At the r2SCAN level, LiAgBr₂ (I4₁/amd, tetragonal) shows a r2SCAN electronic dielectric constant of 4.22.

At the r2SCAN level, SnSiP (P3̄m1, trigonal) shows a root-mean-square Fermi speed ⟨v_F²⟩^(1/2) of 7.45 10⁵ m/s and a ħω_p,max − ħω_p,min (r²SCAN) of 4.43 eV.

At the r2SCAN level, KCdScTe3 (Cmmm) shows a density ρ of 4.70 g cm⁻³ and a crystal binding energy relative to isolated atoms of 3.24 eV atom⁻¹.

At the HSE06 level, Sr₈TiSn₃O₁₆ (Immm, orthorhombic) shows a calculated bandgap energy of 4.96 eV.